Calculated properties

compound & symmetry & theory & result \\
\hline
Al$_{2}$GaLa & Cmcm, #63 & r2SCAN & mean atoms-in-molecules (AIM) basin volume for La 23.9 Å3; mean atoms-in-molecules (AIM) basin volume for Ga 24.5 Å3; mean atoms-in-molecules (AIM) basin volume for Al 20.0 Å3 \\
BiPuO4 & I41/amd & r2SCAN+U & bismuth site moment -0.04 μB; plutonium site moment 3.41 μB; oxygen site moment -0.15 μB \\
Pt5Cu & Cmmm & r2SCAN & ε$_{2}$^inter(3 eV) 11; ε$_{2}$^inter(5 eV) 4.7 \\
Sn$_{2}$OBrF & Cmme, #67 & r2SCAN & average Sn Bader charge 1.44 e; average O Bader charge -1.34 e; average Br Bader charge -0.70 e; average F Bader charge -0.83 e \\
ScHf2NiCu2Al3 & Amm2 & r2SCAN & ε$_{2}$^inter(3 eV) 13; ε$_{2}$^inter(5 eV) 8.8 \\
KNa4Ag3F12 & Im-3 & r2SCAN & nearest-neighbour Ag–F distance 2.03 Å; nearest-neighbour Na–F distance 2.24 Å; nearest-neighbour K–F distance 2.98 Å \\
Cr$_{13}$V$_{2}$ & P$\bar{1}$, #2 & r2SCAN & PDOS(E$_{F}$) of vanadium 3d orbitals per eV per atom of V 1.28; PDOS(E$_{F}$) of chromium 3d orbitals per eV per atom of Cr 0.26 \\
C$_{14}$H$_{18}$I$_{2}$N$_{2}$P$_{2}$ & P2$_{1}$, #4 & r2SCAN+rVV10 shifted to the HSE06 gap & refractive index n for 589 nm light polarised at 15° to the c axis 1.91; n (E ∥ b, λ = 589 nm) 2.33; index of refraction at 589 nm along a principal axis tilted 26° from a 2.44 \\